According to LAK on r2SCAN geometries, an In atom (bonded to 5 O at 2.07 to 2.33 Å) in a-In–Ga–Zn–O with cation ratio In:Ga:Zn = 1:1:2 (defect-free, quenched sample 7) (remark: such values missed their lab check, which had only other elements; a learned potential made the glass) has a quadrupole coupling C_Q of ¹¹⁵In of 145 MHz.

According to LAK on r2SCAN geometries, an In atom (bonded to 6 O; to 5 O without the defect; 3.66 Å from the defect) at an O vacancy (charge +2; the missing O was bonded to 3 Ga; nearest metals Ga at 1.8 Å, Ga at 1.9 Å, Ga at 3.3 Å, Ga at 3.5 Å and Ga at 3.6 Å) in amorphous In-Ga-O with In:Ga = 1:5 (remark: such values missed their lab check, which had only other elements; a learned potential made the glass; includes a lasting rearrangement of the glass) has a quadrupole coupling C_Q of ¹¹⁵In of 159 MHz.

At the LAK on r2SCAN geometries level, an In atom (bonded to 5 O at 2.11 to 2.22 Å) in amorphous In-Zn-O with In:Zn = 5:1 (defect-free, quenched sample 7) (remark: such values missed their lab check, which had only other elements; a learned potential made the glass) shows a quadrupole coupling C_Q of ¹¹⁵In of 111 MHz.

According to r2SCAN meta-GGA, an In atom (bonded to 6 O; 3.87 Å from the defect) at an O vacancy (charge +2; the missing O was bonded to 2 In and 2 Zn; nearest metals Zn at 2.2 Å, In at 2.5 Å, Zn at 2.6 Å, In at 2.7 Å and Zn at 3.6 Å) in a-In–Ga–Zn–O with cation ratio In:Ga:Zn = 3:1:1 (remark: such values missed their lab check, which had only other elements; a learned potential made the glass) has a quadrupole coupling C_Q of ¹¹⁵In of 139 MHz and a field-gradient asymmetry η of 0.47.

At the LAK on r2SCAN geometries level, an In atom (bonded to 6 O at 2.13 to 2.38 Å) in amorphous In-Zn-O with In:Zn = 2:1 (defect-free, quenched sample 5) (remark: such values missed their lab check, which had only other elements; a learned potential made the glass) shows a quadrupole coupling C_Q of ¹¹⁵In of 121 MHz.

According to r2SCAN meta-GGA, an In atom (bonded to 6 O; 3.71 Å from the defect) at an O vacancy (charge +2; the missing O was bonded to 4 In; nearest metals In at 2.2 Å, In at 2.6 Å, In at 2.7 Å, In at 2.8 Å and In at 3.6 Å) in In2O3 with an amorphous structure (remark: such values missed their lab check, which had only other elements; a learned potential made the glass; includes a lasting rearrangement of the glass) has a quadrupole coupling C_Q of ¹¹⁵In of 275 MHz and a field-gradient asymmetry η of 0.45.

At the LAK on r2SCAN geometries level, an In atom (bonded to 6 O; to 5 O without the defect; 2.88 Å from the defect) at interstitial H (charge +1; as a hydroxyl; nearest metals In at 2.5 Å, In at 2.7 Å, In at 2.9 Å, In at 3.2 Å and In at 3.3 Å) in amorphous In-Ga-O with In:Ga = 3:1 (remark: such values missed their lab check, which had only other elements; a learned potential made the glass; the sign means little, as η is near 1) shows a quadrupole coupling C_Q of ¹¹⁵In of 195 MHz.

At the HSE06 on r2SCAN geometries level, an In atom (bonded to 6 O; 3.56 Å from the defect) at an O vacancy holding two H (charge +2; as one H on metal and a hydroxyl; the missing O was bonded to 2 In and 1 Ga; nearest metals Ga at 1.8 Å, In at 2.0 Å, In at 2.3 Å, In at 3.2 Å and In at 3.5 Å) in amorphous In-Ga-Zn oxide (In:Ga:Zn = 10:1:1) (remark: such values missed their lab check, which had only other elements; a learned potential made the glass) shows a quadrupole coupling C_Q of ¹¹⁵In of 166 MHz.

At the LAK on r2SCAN geometries level, an In atom (bonded to 5 O; 3.60 Å from the defect) at interstitial H (charge +1; as a hydroxyl; nearest metals Ga at 2.5 Å, Ga at 2.5 Å, Ga at 3.3 Å, Zn at 3.4 Å and Ga at 3.5 Å) in a-In–Ga–Zn–O with cation ratio In:Ga:Zn = 1:3:2 (remark: such values missed their lab check, which had only other elements; a learned potential made the glass) shows a quadrupole coupling C_Q of ¹¹⁵In of -138 MHz.

At the LAK on r2SCAN geometries level, an In atom (bonded to 4 O; 3.88 Å from the defect) at interstitial H (charge -1; as H on metal; nearest metals Ga at 1.5 Å, In at 2.3 Å, Ga at 3.4 Å, Ga at 3.7 Å and Zn at 3.8 Å) in amorphous In-Ga-Zn oxide (In:Ga:Zn = 3:2:1) (remark: such values missed their lab check, which had only other elements; a learned potential made the glass; usually not the lowest form at this charge; includes a lasting rearrangement of the glass) shows a quadrupole coupling C_Q of ¹¹⁵In of -136 MHz.

At the LAK on r2SCAN geometries level, an In atom (bonded to 4 O; to 5 O without the defect; 2.40 Å from the defect) at an O vacancy (charge +2; the missing O was bonded to 2 In and 1 Ga; nearest metals Ga at 1.8 Å, In at 2.4 Å, In at 2.6 Å, Zn at 3.2 Å and In at 3.5 Å) in amorphous In-Ga-Zn oxide (In:Ga:Zn = 5:1:6) (remark: such values missed their lab check, which had only other elements; a learned potential made the glass) shows a quadrupole coupling C_Q of ¹¹⁵In of -216 MHz.

At the r2SCAN with semicore states level, an In atom (bonded to 5 O at 2.07 to 2.17 Å) in amorphous In-Ga-Zn oxide (In:Ga:Zn = 2:3:1) (defect-free, quenched sample 6) (remark: such values missed their lab check, which had only other elements; a learned potential made the glass) shows a quadrupole coupling C_Q of ¹¹⁵In of 299 MHz.

According to LAK on r2SCAN geometries, an In atom (bonded to 5 O; 2.84 Å from the defect) at interstitial H (charge +1; as a hydroxyl; nearest metals Ga at 2.5 Å, In at 2.7 Å, In at 2.8 Å, Ga at 3.1 Å and In at 3.1 Å) in amorphous In-Ga-O with In:Ga = 2:1 (remark: such values missed their lab check, which had only other elements; a learned potential made the glass; includes a lasting rearrangement of the glass) has a quadrupole coupling C_Q of ¹¹⁵In of -219 MHz.

At the HSE06 on r2SCAN geometries level, an In atom (bonded to 5 O; to 6 O without the defect; 2.49 Å from the defect) at an O vacancy (charge +2; the missing O was bonded to 2 In and 2 Zn; nearest metals In at 2.4 Å, In at 2.5 Å, Zn at 2.6 Å, Zn at 2.6 Å and Zn at 3.4 Å) in amorphous In-Zn-O with In:Zn = 1:5 (remark: such values missed their lab check, which had only other elements; a learned potential made the glass) shows a quadrupole coupling C_Q of ¹¹⁵In of -265 MHz.

According to LAK on r2SCAN geometries, an In atom (bonded to 5 O; 2.60 Å from the defect) at an O vacancy holding one H (charge +1; as H on metal; the missing O was bonded to 3 In; nearest metals In at 1.9 Å, In at 2.3 Å, In at 2.6 Å, Zn at 3.3 Å and Zn at 3.3 Å) in amorphous In-Zn-O with In:Zn = 1:1 (remark: such values missed their lab check, which had only other elements; a learned potential made the glass; includes a lasting rearrangement of the glass) has a quadrupole coupling C_Q of ¹¹⁵In of 346 MHz.

At the LAK on r2SCAN geometries level, an In atom (bonded to 6 O; 3.94 Å from the defect) at interstitial H (charge -1; as a hydroxyl; nearest metals In at 2.5 Å, In at 2.5 Å, In at 2.6 Å, In at 2.8 Å and Ga at 3.0 Å) in amorphous In-Ga-O with In:Ga = 1:1 (remark: such values missed their lab check, which had only other elements; a learned potential made the glass; metals trap two of the electrons, and in HSE06 such forms are almost never as stable as charge +1; includes a lasting rearrangement of the glass; the sign means little, as η is near 1) shows a quadrupole coupling C_Q of ¹¹⁵In of -108 MHz.

According to HSE06 on r2SCAN geometries, an In atom (bonded to 5 O; 3.15 Å from the defect) at interstitial H (charge -1; as H on metal; nearest metals Ga at 1.6 Å, In at 2.8 Å, In at 3.1 Å, In at 3.3 Å and Ga at 3.3 Å) in a-In–Ga–Zn–O with cation ratio In:Ga:Zn = 4:1:1 (remark: such values missed their lab check, which had only other elements; a learned potential made the glass; usually not the lowest form at this charge; the sign means little, as η is near 1) has a quadrupole coupling C_Q of ¹¹⁵In of -183 MHz.

According to HSE06 on r2SCAN geometries, an In atom (neighbours O at 2.11, 2.12, 2.14, 2.18 and 2.24 Å; nearest metal Zn at 3.13 Å; 2.67 Å from the defect) at interstitial H (charge +1; as a hydroxyl; nearest metals Zn at 2.4 Å, Zn at 2.4 Å, Zn at 2.4 Å, Zn at 2.6 Å and In at 2.7 Å) in amorphous In-Ga-Zn oxide (In:Ga:Zn = 1:1:4) (remark: such values missed their lab check, which had only other elements; a learned potential made the glass; includes a lasting rearrangement of the glass) has a quadrupole coupling C_Q of ¹¹⁵In of 289 MHz and a field-gradient asymmetry η of 0.29.

According to r2SCAN with semicore states, an In atom (bonded to 6 O at 2.06 to 2.34 Å) in amorphous In-Ga-Zn oxide (In:Ga:Zn = 1:2:1) (defect-free, quenched sample 7) (remark: such values missed their lab check, which had only other elements; a learned potential made the glass) has a quadrupole coupling C_Q of ¹¹⁵In of 237 MHz.

According to r2SCAN meta-GGA, an In atom (bonded to 6 O; 3.78 Å from the defect) at an O vacancy holding one H (charge -1; as H on metal; the missing O was bonded to 2 In and 2 Zn; nearest metals Zn at 1.9 Å, In at 2.1 Å, Zn at 2.4 Å, In at 2.5 Å and Zn at 2.9 Å) in amorphous In-Zn-O with In:Zn = 1:2 (remark: such values missed their lab check, which had only other elements; a learned potential made the glass; it may ionize in a larger cell; metals trap two of the electrons, and in HSE06 such forms are almost never as stable as charge +1; includes a lasting rearrangement of the glass; the sign means little, as η is near 1) has a quadrupole coupling C_Q of ¹¹⁵In of 101 MHz and a field-gradient asymmetry η of 0.93.

According to LAK on r2SCAN geometries, an In atom (bonded to 6 O; 3.01 Å from the defect) at interstitial H (charge -1; as a hydroxyl; nearest metals Ga at 2.5 Å, Zn at 2.7 Å, In at 2.7 Å, Ga at 3.0 Å and In at 3.0 Å) in amorphous In-Ga-Zn oxide (In:Ga:Zn = 1:4:1) (remark: such values missed their lab check, which had only other elements; a learned potential made the glass; it may ionize in a larger cell; metals trap two of the electrons, and in HSE06 such forms are almost never as stable as charge +1; includes a lasting rearrangement of the glass) has a quadrupole coupling C_Q of ¹¹⁵In of 241 MHz.

According to LAK on r2SCAN geometries, an In atom (neighbours O at 2.11, 2.12, 2.13, 2.17 and 2.23 Å; nearest metal In at 3.15 Å; 3.25 Å from the defect) at interstitial H (charge +1; as a hydroxyl; nearest metals Zn at 2.3 Å, Zn at 2.4 Å, In at 2.7 Å, Zn at 2.9 Å and Zn at 3.2 Å) in amorphous In-Zn-O with In:Zn = 1:3 (remark: such values missed their lab check, which had only other elements; a learned potential made the glass; includes a lasting rearrangement of the glass) has a quadrupole coupling C_Q of ¹¹⁵In of 200 MHz and a field-gradient asymmetry η of 0.42.

At the LAK on r2SCAN geometries level, an In atom (bonded to 5 O and 1 H; to 6 O without the defect; 2.01 Å from the defect) at an O vacancy holding one H (charge +1; as H on metal; the missing O was bonded to 1 In and 2 Ga; nearest metals Ga at 1.9 Å, In at 2.3 Å, Ga at 2.5 Å, Ga at 2.8 Å and Ga at 3.5 Å) in amorphous In-Ga-O with In:Ga = 1:2 (remark: such values missed their lab check, which had only other elements; a learned potential made the glass) shows a quadrupole coupling C_Q of ¹¹⁵In of -180 MHz.

At the r2SCAN meta-GGA level, an In atom (bonded to 6 O; 3.68 Å from the defect) at an O vacancy with one H 2.8 Å away (charge -1; as H on metal; the missing O was bonded to 3 In; the metals nearest to the vacant site are In at 1.9 Å, In at 2.0 Å, In at 2.5 Å, In at 3.1 Å and In at 3.2 Å) in a-In–Ga–Zn–O with cation ratio In:Ga:Zn = 4:2:3 (remark: such values missed their lab check, which had only other elements; a learned potential made the glass; metals trap two of the electrons, and in HSE06 such forms are almost never as stable as charge +1) shows a quadrupole coupling C_Q of ¹¹⁵In of 265 MHz and a field-gradient asymmetry η of 0.84.